DFT results

hybrid DFT (HSE06) gives ScBiO4 in Cmmm, no. 65 ((010)-plane biaxial strain: -0.5%) a longest O–X distance (X = first-shell neighbor) of 2.145 Å and a relative change in the (010) interplanar spacing of 0.219 %. DFT (r2SCAN) gives Sc8Te3Se in Amm2, no. 38 a formation enthalpy of -0.92 eV per atom. PET-MAD-S 1.6 (machine-learned potential) predicts that CdZn5SSe5 in P3m1 has a polycrystalline shear modulus in the Voigt-Reuss-Hill approximation of 25.93 GPa, a polycrystalline Young's modulus (Hill) of 68.01 GPa, a second-order elastic constant C11 of 95.76 GPa, a second-order elastic constant C12 of 44.08 GPa, a second-order elastic constant C13 of 36.67 GPa and a second-order elastic constant C33 of 115.6 GPa. hybrid DFT (HSE06) predicts that RuAg2O2F4 in C2/m, no. 12 ((010)-plane biaxial strain: -1%) has a calculated band gap of 1.97 eV. r²SCAN+SOC predicts that Ir3Rh3Pt2Al8 in Fmm2, no. 42 (Fmm2-ordered, unlike-pair fraction 71%) (remark: doubtful: it includes the strain energy of another functional's geometry) has a formation enthalpy of -1.04 eV per atom. PBEsol+DMFT gives LuNiPb in P63mc, no. 186 a largest long-lived d-shell local moment in the paramagnetic state of 0.127 μ_B, a highest instantaneous on-site magnetic moment of the d electrons of 0.997 μ_B and a quasiparticle mass enhancement factor m*/mb of 1.290. DFT (PBEsol) predicts that AuAg2 in Immm, no. 71 has an a of 2.864 Å, a b-axis length of 4.073 Å, a length of lattice vector c of 8.592 Å, a ρ_calc of 13.68 g/cm^3 and an average nearest-neighbour interatomic distance of 2.863 Å. DFT (PBEsol) gives Sr2B2O5 in Immm a calculated Eg (direct) of 3.244 eV. DFT (PBEsol) gives Ti5Ta in P-62m, no. 189 a D(E) averaged from about 0.2 eV below to about 0.2 eV above EF of 1.483 states/eV per atom. RPA@PBEsol predicts that CoFe in P-3m1 (remark: not the ground state; doubtful: it includes the strain energy of another functional's geometry) has a formation enthalpy of 0.13 eV per atom. DFT (r2SCAN) gives Ag2SiSSe2 in Cmc21, no. 36 an orientationally averaged effective hole mass (harmonic average) of 0.915 m₀. PBEsol+SOC gives MnNi2 in Immm, no. 71 (remark: not the ground state) a calculated band gap of 0.00 eV. hybrid DFT (HSE06) gives Ti2Mo2C3N in R-3m, no. 166 (remark: without LO-TO splitting) a highest Γ-point phonon frequency of 724 cm⁻¹. hybrid DFT (HSE06) predicts that epsilon-NbN in P63/mmc, no. 194 (pressure: 1.5 GPa, input structure: P63/mmc) has a D(E) averaged from about 0.2 eV below to about 0.2 eV above EF of 0.400 states/eV per atom. r²SCAN+D3(BJ) predicts that Bi7SbSe12 in Pm, no. 6 has a ρ_calc of 7.431 g/cm^3, an average nearest-neighbour interatomic distance of 2.760 Å, an a of 11.55 Å, a b-axis length of 4.104 Å, a length of lattice vector c of 11.94 Å and a lattice angle β of the conventional cell of 90.30 deg. N12-SX gives Ge2Ga2S5 in P-3m1, no. 164 ((0001)-plane biaxial strain: -2.4%) a D(E) averaged from about 0.2 eV below to about 0.2 eV above EF of 0.090 states/eV per atom.